β-Si3N4 (space group P63/m), B on Si's site next to C on N's site, in its lowest form at each charge
functional: DFT-r2SCAN
remark: the supercell may bias an open shell's anisotropy; not checked against measurements
formation energy shift per percent of tensile biaxial (001) strain, q = -1, at EF = EV: 9 meV/%
strain derivative of the defect formation energy for uniaxial stress along [100] (tensile strain positive), charge state -1, EF at the VBM, minimum over defect orientations: -3 meV/%
maximum strain derivative of the defect formation energy over orientations, uniaxial tension along [100], charge state -1, Fermi level at the VBM: 11 meV/%